Calculated properties

At the PBE+D3(BJ) level, an isolated sheet of SnGeS2TeSe (remark: doubtful: it includes the strain energy of another functional's geometry) shows an alloy formation energy referenced to the corresponding SnGeS2Se2 and SnGeS2Te2 sheets of 9.268 meV atom⁻¹.
At the revPBE+D3 level, a sheet of Sn2Ge2S4TeSe3 (remark: doubtful: it includes the strain energy of another functional's geometry) shows an alloy formation energy referenced to the corresponding SnGeS2Se2 and SnGeS2Te2 sheets of 14.56 meV atom⁻¹.
According to rev-vdW-DF2, an isolated sheet of Sn2Ge2S4Te3Se (remark: doubtful: it includes the strain energy of another functional's geometry) has an alloy formation energy referenced to the corresponding SnGeS2Se2 and SnGeS2Te2 sheets of 16.63 meV atom⁻¹.